We ran DFT (r2SCAN) on Rh on Si's site at the Lomer edge dislocation in Si in Fd-3m (Burgers vector 1/2⟨110⟩, line along ⟨110⟩, glide plane (001), core structure: 5/7 ring, one defect per 15.4 Å of line) (remark: this method missed its lab check; the crystal between the cell's cores is strongly sheared) and found that its defect–dislocation binding energy at midgap EF, q = -1 at the core and q = +1 in the bulk, positive for attraction is 0.85 eV, its dislocation binding energy of the defect with charge +1, positive if attractive is 0.32 eV, its dislocation binding energy of the defect with charge 0, positive if attractive is 0.71 eV and its dislocation binding energy of the defect with charge -1, positive if attractive is 1.23 eV.